1. (111) surface of TiN with a full NH overlayer where the next nitrogen layer would lie, C atom (in C2H5Zn; bonded to 3 H and C) of the adsorbed product of the step N-H* + ZnEt2 → N-ZnEt* + C2H6, coverage = 1.08/nm2: r2SCAN ΔSCF on r2SCAN+rVV10 geometries (remark: not checked against measurements; an idealized termination; the product may have lower forms; the hole is probably overscreened in this small cell) C 1s core-level shift vs. C bonded to 3 H and C in gaseous DEZ (adsorbate-free surface work function added) -2.06 eV, final-state (screening) part of the C 1s shift (relative to C bonded to 3 H and C in gaseous ZnEt2, after adding the adsorbate-free surface's work function) -1.42 eV
2. GaN(10-10), with one NH2 on each top Ga and one H on each top N, after replacing 1.0 NH2 per nm² by F, 0.99 nm² cell: r2SCAN+rVV10 (remark: from a provisional projection) ⟨ICOHP⟩ of F–Ga bonds, added F bound to 1 Ga -6.46 eV, mean fluorine–gallium bond order (ICOBI) for added fluorine bound to 1 Ga 0.58
3. Si52N56H16 supercell representing Si-rich amorphous SiN:H with 13 at% H, reaction Si-Si + NH3 → Si-NH2 + H-Si of one molecule with one Si-Si bond, avg. over 3 typical bond sites: r2SCAN on r2SCAN+rVV10 geometries (remark: the same calculation in r2SCAN+rVV10 missed its lab check on reaction energies; the glass is a bond-switching model; many such bonds gave no path) reaction energy relative to the gas-phase molecule and the pristine glass (negative = exothermic) 1.01 eV
4. a-InGaZnO (In:Ga:Zn = 2:3:1), O atom (bonded to 2 In and 2 Ga at 1.87 to 2.59 Å), sample 3, generated by quenching, no defect introduced: HSE06 on r2SCAN geometries (remark: such values missed their lab check; a learned potential made the glass) ¹⁷O quadrupolar coupling constant C_Q 4.00 MHz
5. a-InGaZnO (In:Ga:Zn = 2:1:2), O atom (bonded to 1 In and 2 Ga; 3.09 Å from the defect) at an O vacancy (charge +2; the missing O was bonded to 2 In, 1 Ga and 1 Zn; nearest metals Zn at 2.0 Å, Ga at 2.5 Å, In at 2.6 Å, In at 2.7 Å and Ga at 2.8 Å): LAK on r2SCAN geometries (remark: such values missed their lab check; a learned potential made the glass) ¹⁷O quadrupolar coupling constant C_Q 5.90 MHz
6. a-InGaZnO (In:Ga:Zn = 1:2:1), O atom (bonded to 1 In, 1 Ga and 1 Zn; to 1 In, 2 Ga and 1 Zn without the defect; 3.39 Å from the defect) at interstitial H (charge -1; as H on metal; nearest metals Ga at 1.5 Å, Zn at 2.3 Å, Ga at 3.1 Å, Ga at 3.2 Å and Ga at 3.2 Å): r²SCAN (remark: not checked against measurements; a learned potential made the glass; usually not the lowest form at this charge; without the cell's charged background, about 0.2 eV higher per unit of positive charge; with the core hole its sign may differ) O 1s binding energy shift without final-state effects, relative to the O average in the defect-free film -0.48 eV, ΔEB(O 1s, initial state) with respect to the same site in the defect-free cell -0.38 eV
7. rutile O2Sn (space group No. 136), Rh-on-Sn substitution, charge +1, spin 1, about D2h symmetry, nucleus: Sn with 6 O at 2.05 to 2.10 Å, 3.2 Å from the atom with the most spin, mean of 2 alike: DD-PBE0 on HSE06 geometries (remark: the isotropic part lacks core polarization) isotropic ¹¹⁹Sn hyperfine coupling constant A_iso 51.7 MHz, anisotropic ¹¹⁹Sn hyperfine coupling constant b (A∥ = a + 2b) 0.63 MHz
8. beta-Ga2O3 (space group No. 12), C-on-O substitution adjacent to a C-on-O substitution, charge +1, spin 1/2, on the O site with 3 Ga at a mean 1.91 Å and the O site with 3 Ga at a mean 1.91 Å, about Ci symmetry, nucleus: C with 1 C at 1.30 Å and 2 Ga at 1.97 to 2.13 Å, part of the defect and with the most spin, mean of 2 alike: HSE principal ¹³C hyperfine coupling constant of smallest magnitude -28.4 MHz, intermediate-magnitude principal value of the ¹³C hyperfine tensor -29.8 MHz, A(¹³C) principal value (largest in magnitude) 43.4 MHz, core-polarization contribution to the ¹³C isotropic hyperfine coupling constant -25.2 MHz